{"formula": "rhombohedral Mg2AlPaS6", "sg": "R3, no. 146", "xc": "r2SCAN + SOC", "valence-band spin-splitting energy [meV]": 92, "SOC-induced conduction-band spin splitting [meV]": 9, "conduction-band spin-splitting coefficient α [eV Å]": 0.10}
{"formula": "rhombohedral Mg2Ta2Ir3", "sg": "R-3m, no. 166", "xc": "DFT (r2SCAN)", "real permittivity ε′ at 633 nm": 14, "dielectric loss factor ε″ at 633 nm wavelength": 21}
{"formula": "tetragonal HfTiIn2", "sg": "P4/mmm, no. 123", "xc": "DFT (r2SCAN)", "E_f [eV atom⁻¹]": -0.3}
{"formula": "trigonal CsCdIrBr6", "sg": "P312, no. 149", "xc": "r2SCAN+rVV10", "average volume of cesium atoms by Bader partitioning [Å3]": 39.5, "average volume of cadmium atoms by Bader partitioning [Å3]": 17.2, "average volume of iridium atoms by Bader partitioning [Å3]": 16.4, "average volume of bromine atoms by Bader partitioning [Å3]": 35.7}
{"formula": "Sr2YbMoO6", "sg": "P21/c", "xc": "hybrid DFT (HSE06)", "maximum absolute site-projected moment within Yb spheres [Bohr magnetons]": 0.97, "maximum absolute site-projected moment within Mo spheres [Bohr magnetons]": 0.51}
{"formula": "monoclinic Ti2RhSi2", "sg": "C2/m, no. 12", "xc": "DFT (r2SCAN)", "free-carrier plasma frequency [eV]": 2.67, "rms electron group velocity at E_F [×10⁵ m/s]": 2.49, "ρλ [×10⁻¹⁶ Ω m²]": 19.3, "lowest plasma frequency ω_p [eV]": 2.33, "largest principal plasma frequency [eV]": 3.19, "ρ × λ (best axis) [×10⁻¹⁶ Ω m²]": 14.3}
{"formula": "monoclinic MgMn2Fe2(PO4)4", "sg": "Pm, no. 6", "xc": "r2SCAN+U", "distance between the nearest phosphorus and oxygen atoms [angstrom]": 1.49, "distance between the nearest manganese and oxygen atoms [angstrom]": 1.85, "distance between the nearest iron and oxygen atoms [angstrom]": 1.90, "distance between the nearest magnesium and oxygen atoms [angstrom]": 1.95}
{"formula": "orthorhombic WRhIr2", "sg": "Ama2, no. 40", "xc": "DFT (r2SCAN)", "cell volume per atom [Å3/atom]": 14}
{"formula": "monoclinic vanadium diarsenide", "sg": "C2/m, no. 12", "xc": "DFT (r2SCAN)", "average volume of vanadium atoms by Bader partitioning [Å3]": 9.8, "average volume of arsenic atoms by Bader partitioning [Å3]": 19.1}
{"formula": "Sr3SmRhO6", "sg": "R-3c", "xc": "DFT (r2SCAN)", "bulk modulus B [GPa]": 116}
{"formula": "orthorhombic V3Zn", "sg": "Cmmm, no. 65", "xc": "DFT (r2SCAN)", "lightness (L*)": 79, "CIELAB a*": 0.00, "CIE 1976 b* coordinate": 3, "CIE 1976 a,b chroma": 3}
{"formula": "tetragonal RhPdZn6", "sg": "P4/mmm, no. 123", "xc": "DFT (r2SCAN)", "lightness (L*)": 76, "CIELAB a*": 17, "CIE 1976 b* coordinate": 8, "CIE 1976 a,b chroma": 19}